We ran HSE06 + a hydrogenic model with r²SCAN's band mass on the point defect Cu(Sb) in rhombohedral Sb2Te3 [R-3m] (remark: an unsure finite-size correction; spin-orbit coupling matters here, and is left out; less sure for a partly filled d or f shell; this method missed its lab check) and found that its trap level Et − Ev (1−/0) is 0.00 eV, its trap depth Ec − Et (1−/0) is 0.43 eV, its trap level Et − Ev (2−/1−) is 0.00 eV and its trap depth Ec − Et (2−/1−) is 0.43 eV.